Computed values

According to SevenNet-0+D3(BJ) (machine-learned potential), ordered W0.4Mo0.6S2 [Cm, no. 8] has a G_Hill of 31.02 GPa, an isotropic Young's modulus in the Voigt–Reuss–Hill (VRH) scheme of 81.09 GPa and a Poisson's ratio νH in the Hill approximation of 0.307.